According to harmonic transition-state theory on RPBE//rev-vdW-DF2, the dissociation of adsorbed CH3CH2C(O)CHCHC into adsorbed CH3CHC(O)CHCHC and H on Rh(211) has a log10 of the forward rate coefficient in s⁻¹ at 200 °C of 9.3, a log10 of the forward rate coefficient in s⁻¹ at 300 °C of 10.0, a log10 of the forward rate coefficient in s⁻¹ at 400 °C of 10.5 and a log10 of the backward rate constant in site⁻¹ s⁻¹ at 300 °C and unit coverages of 7.9. At the harmonic transition-state theory on r2SCAN+rVV10//rev-vdW-DF2 level, the dissociation of adsorbed PFO into adsorbed PO and F on Ru(0001) (remark: the same calculation in rev-vdW-DF2 missed its lab check on barriers) shows a log10 of the forward rate coefficient in s⁻¹ at 200 °C of 3.3, a log10 of the forward rate coefficient in s⁻¹ at 300 °C of 5.1, a log10 of the forward rate coefficient in s⁻¹ at 400 °C of 6.4 and a log10 of the backward rate constant in site⁻¹ s⁻¹ at 300 °C and unit coverages of 5.6. At the harmonic transition-state theory on RPBE//rev-vdW-DF2 level, the reaction CoCl2* + H* → CoCl* + HCl* on Co/Si-terminated CoSi2(110) shows a log10 of the forward rate constant in s⁻¹ at 200 °C, per site at unit coverages of 1.9, a log10 of the forward rate constant in s⁻¹ at 300 °C, per site at unit coverages of 4.3, a log10 of the forward rate constant in s⁻¹ at 400 °C, per site at unit coverages of 6.0 and a log10 of the backward rate constant in site⁻¹ s⁻¹ at 300 °C and unit coverages of 3.7. According to harmonic transition-state theory on r2SCAN+rVV10//rev-vdW-DF2, the surface reaction TiF_ad → Ti_ad + F_ad on the Al termination of γ-TiAl(110) (remark: the same calculation in rev-vdW-DF2 missed its lab check on barriers; the energy of spin polarization is rev-vdW-DF2's; the slab's lower magnetic state isn't used) has a log10 of the forward rate coefficient in s⁻¹ at 200 °C of -0.5, a log10 of the forward rate coefficient in s⁻¹ at 300 °C of 1.7, a log10 of the forward rate coefficient in s⁻¹ at 400 °C of 3.3 and a log10 of the backward rate constant in site⁻¹ s⁻¹ at 300 °C and unit coverages of 10.0. According to harmonic transition-state theory on RPBE//rev-vdW-DF2, the surface reaction cyclo[C(CC)CCCHCHCH](a) → CCHCHCHC(C)CC(a) on the Mo(321) facet has a log10 of the forward rate coefficient in s⁻¹ at 200 °C of 4.9, a log10 of the forward rate coefficient in s⁻¹ at 300 °C of 6.4, a log10 of the forward rate coefficient in s⁻¹ at 400 °C of 7.5 and a log10 of the reverse rate constant in s⁻¹ at 300 °C of 7.4. At the harmonic transition-state theory on rev-vdW-DF2 level, bond scission in Mo(HCl)(NH2)Cl* to give Mo(NH2)Cl* and HCl* on a β-Mo2N(001) slab terminated by Mo and N atoms (remark: this method missed its lab check on barriers; only an estimate, as no saddle converged) shows a log10 of the forward rate coefficient in s⁻¹ at 200 °C of 11.6, a log10 of the forward rate coefficient in s⁻¹ at 300 °C of 11.7 and a log10 of the forward rate coefficient in s⁻¹ at 400 °C of 11.8. According to harmonic transition-state theory on optB88-vdW//rev-vdW-DF2, the reaction CH2CO* → CH2C* + O* on Ir(111) (remark: the same calculation in rev-vdW-DF2 missed its lab check on barriers) has a log10 of the forward rate coefficient in s⁻¹ at 200 °C of -1.0, a log10 of the forward rate coefficient in s⁻¹ at 300 °C of 1.5, a log10 of the forward rate coefficient in s⁻¹ at 400 °C of 3.2, a log10 of the backward rate constant in site⁻¹ s⁻¹ at 300 °C and unit coverages of -0.4 and a log10 of the reactive uptake coefficient per gas-surface collision at T = 300 °C of -2.0. According to harmonic transition-state theory on r2SCAN+rVV10//rev-vdW-DF2, the dissociation of adsorbed WOF3 into adsorbed WOF2 and F on W(110) (remark: the same calculation in rev-vdW-DF2 missed its lab check on barriers) has a log10 of the forward rate coefficient in s⁻¹ at 200 °C of 4.3, a log10 of the forward rate coefficient in s⁻¹ at 300 °C of 5.8, a log10 of the forward rate coefficient in s⁻¹ at 400 °C of 6.9 and a log10 of the backward rate constant in site⁻¹ s⁻¹ at 300 °C and unit coverages of 6.7. According to harmonic transition-state theory on rev-vdW-DF2, decomposition of adsorbed CH3CCN(CH3)CH3 to adsorbed N(CH3)2 and adsorbed CH3CC on Al/Ni-terminated NiAl(110) (remark: this method missed its lab check on barriers) has a log10 of the forward rate coefficient in s⁻¹ at 200 °C of 8.3, a log10 of the forward rate coefficient in s⁻¹ at 300 °C of 9.3, a log10 of the forward rate coefficient in s⁻¹ at 400 °C of 10.0, a log10 of the backward rate constant in site⁻¹ s⁻¹ at 300 °C and unit coverages of 8.4 and a log10 of the reactive uptake coefficient per gas-surface collision at T = 300 °C of 0.0. At the harmonic transition-state theory on optB88-vdW//rev-vdW-DF2 level, bond scission in CH2CHC* yielding CHCHC* + H* on Si-terminated TiSi(210) (axes chosen so that b < c < a) (remark: the same calculation in rev-vdW-DF2 missed its lab check on barriers) shows a log10 of the forward rate coefficient in s⁻¹ at 200 °C of 3.8, a log10 of the forward rate coefficient in s⁻¹ at 300 °C of 5.3, a log10 of the forward rate coefficient in s⁻¹ at 400 °C of 6.4 and a log10 of the backward rate constant in site⁻¹ s⁻¹ at 300 °C and unit coverages of 6.2. At the harmonic transition-state theory on rev-vdW-DF2 level, decomposition of adsorbed Al(C2H5)3Br to adsorbed Al(C2H5)2Br and adsorbed C2H5 on Al/Sc-terminated Al3Sc(111) (remark: this method missed its lab check on barriers; DFT didn't follow the whole path) shows a log10 of the forward rate coefficient in s⁻¹ at 200 °C of 8.6, a log10 of the forward rate coefficient in s⁻¹ at 300 °C of 9.1, a log10 of the forward rate coefficient in s⁻¹ at 400 °C of 9.5 and a log10 of the backward rate constant in site⁻¹ s⁻¹ at 300 °C and unit coverages of 4.4. According to harmonic transition-state theory on rev-vdW-DF2, the reaction Ru(Me-amd)(CO)2* → Ru(Me-amd)(CO)* + CO* on Ru/Si-terminated CsCl-type RuSi(110) (Me-amd: N,N'-dimethylacetamidinate) (remark: this method missed its lab check on barriers) has a log10 of the forward rate coefficient in s⁻¹ at 200 °C of 6.4, a log10 of the forward rate coefficient in s⁻¹ at 300 °C of 7.8, a log10 of the forward rate coefficient in s⁻¹ at 400 °C of 8.8 and a log10 of the backward rate constant in site⁻¹ s⁻¹ at 300 °C and unit coverages of 6.1. According to harmonic transition-state theory on rev-vdW-DF2, the CH3O* → CH3* + O* step on the Si-terminated PtSi(011) slab (axes b < a < c) (remark: this method missed its lab check on barriers) has a log10 of the forward rate coefficient in s⁻¹ at 200 °C of -10.0, a log10 of the forward rate coefficient in s⁻¹ at 300 °C of -6.0 and a log10 of the forward rate coefficient in s⁻¹ at 400 °C of -3.3. At the harmonic transition-state theory on rev-vdW-DF2 level, loss of one H atom from adsorbed CH3C(CH2)NH2 to the surface, forming CH2C(CH2)NH2* and H*, on Al-terminated CuAl2(001) (θ phase) (remark: this method missed its lab check on barriers) shows a log10 of the forward rate coefficient in s⁻¹ at 200 °C of -1.0, a log10 of the forward rate coefficient in s⁻¹ at 300 °C of 1.5, a log10 of the forward rate coefficient in s⁻¹ at 400 °C of 3.4, a log10 of the backward rate constant in site⁻¹ s⁻¹ at 300 °C and unit coverages of 5.0 and a log10 of the reactive uptake coefficient per gas-surface collision at T = 300 °C of -1.8. According to harmonic transition-state theory on optB88-vdW//rev-vdW-DF2, the bond-breaking step that turns adsorbed Ti(NH3)Br4 into adsorbed Ti(NH2)Br4 plus hydrogen adatom on N/Ti-terminated TiN(100) (remark: the same calculation in rev-vdW-DF2 missed its lab check on barriers; a much lower path may exist) has a log10 of the forward rate coefficient in s⁻¹ at 200 °C of -4.5, a log10 of the forward rate coefficient in s⁻¹ at 300 °C of -1.6, a log10 of the forward rate coefficient in s⁻¹ at 400 °C of 0.4 and a log10 of the backward rate constant in site⁻¹ s⁻¹ at 300 °C and unit coverages of 4.1. At the harmonic transition-state theory on optB88-vdW//rev-vdW-DF2 level, the reaction (Cp)* → cyclo[CCHCHCHCH]* + H* on Ni/Si-terminated NiSi(111) (remark: the same calculation in rev-vdW-DF2 missed its lab check on barriers) shows a log10 of the forward rate coefficient in s⁻¹ at 200 °C of -2.8, a log10 of the forward rate coefficient in s⁻¹ at 300 °C of 0.1, a log10 of the forward rate coefficient in s⁻¹ at 400 °C of 2.1 and a log10 of the backward rate constant in site⁻¹ s⁻¹ at 300 °C and unit coverages of 0.9. According to harmonic transition-state theory on RPBE//rev-vdW-DF2, the reaction N2* → 2 N* on Si-terminated hexagonal MoSi2(10-11) (remark: the surface itself rearranges; the reactant is unbound in this method, so this means little) has a log10 of the forward rate coefficient in s⁻¹ at 200 °C of 2.8, a log10 of the forward rate coefficient in s⁻¹ at 300 °C of 4.4 and a log10 of the forward rate coefficient in s⁻¹ at 400 °C of 5.6. At the harmonic transition-state theory on r2SCAN+rVV10//rev-vdW-DF2 level, the surface reaction AlH3Cl* + RuCl3* ⟶ RuHCl3* + AlH2Cl* on the Al-terminated RuAl(100) slab (remark: the same calculation in rev-vdW-DF2 missed its lab check on barriers; a bond is so stretched that an adsorbate may be little more than its pieces; the barrier may be far too high, as the path may not begin at the reactant's lowest pose; no saddle was found on the path) shows a log10 of the forward rate constant in s⁻¹ at 200 °C, per site at unit coverages of 4.6, a log10 of the forward rate constant in s⁻¹ at 300 °C, per site at unit coverages of 6.3 and a log10 of the forward rate constant in s⁻¹ at 400 °C, per site at unit coverages of 7.5. According to harmonic transition-state theory on RPBE//rev-vdW-DF2, the bond-breaking step that turns adsorbed CNH into adsorbed CN plus hydrogen adatom on Al/Rh-terminated RhAl(110) has a log10 of the forward rate coefficient in s⁻¹ at 200 °C of 2.2, a log10 of the forward rate coefficient in s⁻¹ at 300 °C of 4.0, a log10 of the forward rate coefficient in s⁻¹ at 400 °C of 5.3 and a log10 of the backward rate constant in site⁻¹ s⁻¹ at 300 °C and unit coverages of 5.1. At the harmonic transition-state theory on optB88-vdW//rev-vdW-DF2 level, the step NiCl* + H* ⟶ HCl* + Ni* on the Ni(111) slab (remark: the same calculation in rev-vdW-DF2 missed its lab check on barriers; probably too high; only an estimate, as no saddle converged) shows a log10 of the forward rate constant in s⁻¹ at 200 °C, per site at unit coverages of -3.0, a log10 of the forward rate constant in s⁻¹ at 300 °C, per site at unit coverages of 0.3 and a log10 of the forward rate constant in s⁻¹ at 400 °C, per site at unit coverages of 2.6.